Computed values

Compound & Space group & Theory & Result \\
\hline
Sr$_2$CaPt$_4$Ga$_3$ & P-4m2, #115 & r2SCAN & magnitude of e²qQ/h at the Ca site 2.54 MHz; highest ν$_{NQR}$(Ca) 0.544 MHz \\
LaMgAl & P63mc & r2SCAN & Bader partial charge averaged over La sites 1.17 e; Bader partial charge averaged over Mg sites 1.21 e; Bader partial charge averaged over Al sites -2.38 e \\
Zr$_2$Rh$_4$In$_3$ & C2/m, #12 & r2SCAN & optical dielectric constant (real part, 633 nm) 7.6; imaginary part of the dielectric function at 633 nm 21 \\
CdB$_{12}$H$_{12}$ & Cc, #9 & HSE06 & computed E$_g$ 4.62 eV \\
Fr$_4$HBr$_3$ & Cmmm, #65 & r²SCAN+rVV10 & minimum francium–hydrogen bond distance d$_{min}$ 3.41 angstrom; minimum francium–bromine bond distance d$_{min}$ 3.60 angstrom \\
Sc$_5$BS$_4$ & I4/m, #87 & r2SCAN & Bader partial charge averaged over Sc sites 1.66 e; Bader partial charge averaged over B sites -2.23 e; Bader partial charge averaged over S sites -1.52 e \\
BaHf$_2$CuP$_4$ & Cmcm, #63 & r2SCAN & reflectance (λ = 450 nm) 45 %; reflectance (λ = 550 nm) 45 %; reflectance (λ = 633 nm) 44 %; reflectance (λ = 650 nm) 44 % \\
Ti$_3$WAl & C2/m, #12 & r2SCAN & Bader volume averaged over Ti sites 12.2 Å³; Bader volume averaged over W sites 24.7 Å³; Bader volume averaged over Al sites 20.8 Å³ \\
La$_2$Pd$_3$AuSi$_4$ & P-4m2, #115 & r2SCAN & optical dielectric constant (real part, 633 nm) -0.68; imaginary part of the dielectric function at 633 nm 14 \\
Tl$_3$Ca$_2$PaS$_6$ & C2/m, #12 & r2SCAN & r2SCAN band gap before spin-orbit correction 1.77 eV \\
CaCu9Sn4 & I4/mcm & r2SCAN & NN Cu–Cu separation 2.51 angstrom; minimum copper–tin bond distance d$_{min}$ 2.57 angstrom; minimum calcium–tin bond distance d$_{min}$ 3.48 angstrom \\
La$_2$Sb$_5$ & P2$_1$/m, #11 & r²SCAN+rVV10 & Bader partial charge averaged over La sites 1.52 e; Bader partial charge averaged over Sb sites -0.61 e \\
Sr$_3$ScAl$_2$O$_8$ & C2/c, #15 & r2SCAN & electric field gradient V$_{zz}$ at Sc 4.26 ×10²¹ V/m²; electric field gradient asymmetry η at the scandium nucleus 0.45; magnitude of e²qQ/h at the Sc site 22.6 MHz; highest ν$_{NQR}$(Sc) 4.75 MHz; electric field gradient V$_{zz}$ at Al -0.76 ×10²¹ V/m²; electric field gradient asymmetry η at the aluminum nucleus 0.28 \\
La$_2$Cu$_4$SnGe$_3$ & P-4m2, #115 & HSE06 & computed E$_g$ 0.00 eV \\
PaPt$_3$ & P6$_3$/mmc, #194 & r2SCAN & Pa 6d contribution to N(E$_F$) in states per eV per Pa atom 0.38; Pa 5f contribution to N(E$_F$) in states per eV per Pa atom 0.69; Pt 5d contribution to N(E$_F$) in states per eV per Pt atom 0.12 \\
NaV(AsO$_4$)(CO$_3$) & P2$_1$, #4 & r²SCAN+U & magnitude of e²qQ/h at the V site 8.73 MHz; highest ν$_{NQR}$(V) 1.86 MHz; electric field gradient V$_{zz}$ at C 2.64 ×10²¹ V/m²; electric field gradient asymmetry η at the carbon nucleus 0.72; electric field gradient V$_{zz}$ at As 6.70 ×10²¹ V/m²; electric field gradient asymmetry η at the arsenic nucleus 0.06 \\